Ta₂Pt (space group I4/mcm), Nb dopant on a Ta site (Nb_Ta), 1-in-16 replacement by GGA-PBEsol -> substitution energy 0.03 eV
Ti₃Ir₂NiAl₃ (space group P6̄2m), Sn dopant on an Al site (Sn_Al), 1-in-9 replacement by r2SCAN+SOC (remark: doubtful: it includes the strain energy of another functional's geometry) -> substitution energy 0.73 eV